Computed values

Calculations on the (100) facet of AgCuZn2 intermetallic (space group I-4m2) (t_film = 9.3 Å) with r2SCAN+SOC yield a WF of 4.30 eV.
With HSE12s, we obtain for the (100) facet of aluminum molybdenum oxide Al2MoO6 (space group P42/mnm) (t_film = 9.0 Å) a theoretical band-gap energy of 2.09 eV.
Calculations on MgZnSSe(10-10) surface (space group P63mc) (t_film = 3.5 Å) with HSE06 yield an E_vac − E_VBM of 6.57 eV.
Calculations on InGa4AlAs5N (space group P3) with r²SCAN yield a formation energy per atom of -0.41 eV per atom.
Calculations on platinum substituting for silicon (site 1 of 2) in two-layer pseudowollastonite (monocalcium silicate) (on 1 of 6 sublattice sites) with DD-PBE0 (remark: doubtful) yield a theoretical maximum bandgap in the neighbourhood of the Fermi energy of 3.627 eV.
With HISS, we obtain for the (101) surface of La5Ag4Al (space group P4/mmm) (11.0 Å film) a theoretical band-gap energy of 0.00 eV.
Calculations on Ga3N2P(100) surface (space group C2) (t_film = 10.1 Å) with r²SCAN yield a surface energy of 0.97 J m⁻².
Calculations on oxygen substituting for carbon (site 4 of 5) in Ta5TiC5Si (space group Cm) (doped with 10% oxygen) with HSE06 yield a DOS within ~0.4 eV of EF of 0.270 states/eV per atom.
With r²SCAN, we obtain for iron substituting for aluminum in Rh2NiAl intermetallic (space group P4/mmm) (on 1 of 8 sublattice sites) a DOS within ~0.4 eV of EF of 0.726 states/eV per atom, a DOS spin polarization near EF of -23.05 %, a total spin magnetic moment of the cell of 18.15 μ_B and a largest on-site spin moment of 3.386 μ_B.
With MACE-MPA-0 (machine-learned potential), we obtain for the (110) surface of Ti3Fe4Ga (space group P4/mmm) (8.2 Å film) a surface energy of 2.14 J m⁻².
With r2SCAN+D3(BJ)-ATM, we obtain for gold substituting for ruthenium in Sc4RuZnGa2 intermetallic (space group R-3m) (on 1 of 4 sublattice sites) a DOS within ~0.4 eV of EF of 0.449 states/eV per atom.
With PBE0, we obtain for lanthanum substituting for strontium in LiSrBO3 (space group P21/c) (on 1 of 4 sublattice sites) a theoretical maximum bandgap in the neighbourhood of the Fermi energy of 4.256 eV, a theoretical gap between the highest occupied and lowest unoccupied levels of 2.214 eV, a total spin magnetic moment of the cell of 1 μ_B and a largest on-site spin moment of 0.263 μ_B. In the lab, LiSrBO3 (P21/c) shows an optical gap of 5.81 eV (powder, Gd-doped phosphor study, sol-gel, diffuse reflectance).
Calculations on lead substituting for tin in Pd7Sn intermetallic (space group Fm-3m) (on 1 of 4 sublattice sites) with PBEsol yield a ΔE_sub of 1.05 eV.
With HSE06, we obtain for ruthenium substituting for vanadium in cubic zirconium pyrovanadate (space group Pa-3) (on 1 of 8 sublattice sites) (remark: doubtful) a theoretical maximum bandgap in the neighbourhood of the Fermi energy of 1.187 eV and a theoretical gap between the highest occupied and lowest unoccupied levels of 1.187 eV. When undoped ZrV2O7 (Pa-3) is measured, the optical gap is 2.05 eV (ceramic, 298 K, UV-vis absorption).
With PBEsol, we obtain for cobalt phosphosulphide (space group Pmn21) a min. optical phonon freq. at Γ (imag. as negative) of 197.7 cm⁻¹.
Calculations on Y2CuAl3 intermetallic (space group P63/mmc) with r²SCAN yield a DOS within ~0.4 eV of EF of 0.581 states/eV per atom.
Calculations on the (110) facet of barium indium germanide Ba3In2Ge4 (space group C2/m) (t_film = 8.4 Å) with PBEsol+D3 yield an E_vac − E_VBM of 2.78 eV.
With HSE06+BSE, we obtain for RbAgH2Br4(010) surface (space group I222) (t_film = 4.0 Å) a lowest direct exciton binding energy of 2.628 eV and a photon energy of the first optically allowed exciton resonance of 2.641 eV.
Calculations on the (010) surface of YbBr2 (space group Pnnm) (13.5 Å film) with HSE06 (remark: 4f levels left out) yield a theoretical band-gap energy of 5.62 eV.
With HSE12s, we obtain for Zr2N2O(010) surface (space group C2/m) (t_film = 8.5 Å) a theoretical band-gap energy of 2.58 eV.
Calculations on the (001) facet of titanium tantalum boride TiTaB3 (space group Cmcm) (t_film = 9.2 Å) with r²SCAN yield a DOS within ~0.2 eV of EF of 0.319 states/eV per atom.
Calculations on Ca2Au3InAl2Ga2 (space group I212121) with PBEsol yield a formation energy per atom of -0.55 eV per atom.
With PBEsol, we obtain for Sr6TaO8 (space group Fm-3m) a DOS within ~0.4 eV of EF of 0.307 states/eV per atom.
With PBEsol, we obtain for Pb4SnSe2Te3(010) surface (space group Imm2) (t_film = 12.6 Å) a conduction band minimum below the vacuum level of 3.63 eV.